TiPtPb (F4̄3m) was studied in hybrid DFT (HSE06), where its calculated electronic band gap equals 1.13 eV.
Mg₅S₂SeTe₂ (C2/m) was studied in hybrid DFT (HSE06), where its calculated electronic band gap equals 1.36 eV.